Computed values

Task: estimate the rev-vdW-DF2 result for TiSnS4 (space group C2/m).
Answer: volume 21 Å³ per atom